| Formula | Symmetry | Method | Result |
|---|---|---|---|
| YTiP | P4/nmm | r²SCAN | minimum titanium–phosphorus bond distance d_min 2.62 Å; minimum yttrium–phosphorus bond distance d_min 2.89 Å |
| TaVPd4 | C2/m | r²SCAN | minimum tantalum–palladium bond distance d_min 2.72 Å; minimum vanadium–palladium bond distance d_min 2.72 Å |
| magnesium sulfide (MgS) | P42/mnm | r²SCAN | minimum magnesium–sulfur bond distance d_min 2.43 Å |
| CrV2Te3Se | Cm | r²SCAN | minimum vanadium–selenium bond distance d_min 2.62 Å; minimum chromium–selenium bond distance d_min 2.67 Å; minimum chromium–tellurium bond distance d_min 2.70 Å; minimum vanadium–tellurium bond distance d_min 2.73 Å |
| WRu3 | Pmmn | r²SCAN | d_NN(Ru–Ru) 2.68 Å; minimum tungsten–ruthenium bond distance d_min 2.68 Å |
| Ba4BiPBr2 | P2/m | r2SCAN+rVV10 | minimum barium–phosphorus bond distance d_min 3.21 Å; minimum barium–bismuth bond distance d_min 3.38 Å; minimum barium–bromine bond distance d_min 3.45 Å |
| La4In3Ge | Pmm2 | r²SCAN | minimum indium–germanium bond distance d_min 2.84 Å; d_NN(In–In) 2.91 Å; minimum lanthanum–germanium bond distance d_min 3.26 Å; minimum lanthanum–indium bond distance d_min 3.34 Å |
| Zr3Te4 | C2/m | r2SCAN+rVV10 | minimum zirconium–tellurium bond distance d_min 2.88 Å |
| ZrNbMn4 | C2/m | r²SCAN | d_NN(Mn–Mn) 2.46 Å; minimum niobium–manganese bond distance d_min 2.90 Å; minimum zirconium–manganese bond distance d_min 2.92 Å |
| LaY2HfN4 | P2/m | r²SCAN | minimum hafnium–nitrogen bond distance d_min 2.29 Å; minimum yttrium–nitrogen bond distance d_min 2.39 Å; minimum lanthanum–nitrogen bond distance d_min 2.51 Å |
| La2Pd6In | P-3m1 | r²SCAN | minimum palladium–indium bond distance d_min 2.65 Å; minimum lanthanum–palladium bond distance d_min 2.99 Å |
| ordered Ba0.5Sr0.5H2 | P4/mmm | r²SCAN | minimum strontium–hydrogen bond distance d_min 2.59 Å; minimum barium–hydrogen bond distance d_min 2.69 Å |